DFT (LDA) run on Au2 Cr1 in I4/mmm finished: average volume per atom = 16 Å³ per atom
rev-vdW-DF2 run on Hf2 S1 Se5 Ti1 in P3m1, (0001) in-plane biaxial strain of +0.5% finished: average volume per atom = 23 Å³ per atom
PET-MAD-S 1.6 (machine-learned potential) run on Ag3 Ge1 S4 in Pmn21 finished: average volume per atom = 22 Å³ per atom
hybrid DFT (HSE06) run on Al1 Ga1 In2 N4 in Imm2 finished: average volume per atom = 13 Å³ per atom
PET-OMat-S (machine-learned potential) run on Pb4Sn3Te7 in R3m, -2.4% biaxial strain in the (0001) plane finished: average volume per atom = 34 Å³ per atom
PET-OMat-S (machine-learned potential) run on Ba2 Ni3 Pt1 in R-3m, +1% [0001] uniaxial strain finished: average volume per atom = 20 Å³ per atom
hybrid DFT (HSE06) run on MnGeF6 in P-1 finished: average volume per atom = 14 Å³ per atom
rev-vdW-DF2 run on Bi3 Ga1 S3 Te3 in Pm finished: average volume per atom = 30 Å³ per atom
SevenNet-0 (machine-learned potential) run on In1 Ni1 Pd1 Sn1 in P4mm finished: average volume per atom = 18 Å³ per atom
DFT (PBEsol) run on Ag6 Co2 Ti3 Zr5 in I4mm, pressure: 2.5 GPa finished: average volume per atom = 17 Å³ per atom
DFT (LDA) run on Xe in P63/mmc finished: average volume per atom = 50 Å³ per atom
PET-OMAD-S (machine-learned potential) run on Ga1 P5 Sc2 Y2 in R-3m finished: average volume per atom = 19 Å³ per atom